With transition-state theory on HSE06-D3(BJ)//r2SCAN+rVV10, we obtain for the reaction O-H* + Ru(EtCp)2 → O-Ru(EtCp)* + EtCpH (Ru(EtCp)2 = bis(ethylcyclopentadienyl)ruthenium) at a full inhibitor layer of 1,2,4-triazole (bound by triazole + OH* → C2H2N3* + H2O; 3.4 per nm²), less one molecule per cell, on amorphous SiO2 with 4.1×10¹⁴ OH/cm² (1.45 nm² periodic slab, gas held at 10 Pa) (remark: not checked against measurements; one patch of a glass that a learned potential made; the slab has a lower form; with estimated vibrations) a log10 of the first-order rate constant for desorption of the gaseous product in s⁻¹ at 250 °C of 10.9.